We ran PBEsol on substitutional Ga on the Zn site (GaZn) in Ag₂ZnI₄ (silver tetraiodozincate) (space group No. 31) (1-in-4 replacement) and found that its energy of substitution is 1.09 eV. We ran PBEsol on a neutral In vacancy (site 2 of 2) in Sc3In3Ga2N8 (space group P2/m) (32-atom cell) (remark: doubtful: the moment doesn't fit the electron count, so bands are partly filled on this k-mesh) and found that its total magnetization of the cell is 0.796 μB and its largest atomic spin magnetic moment is 0.115 μB.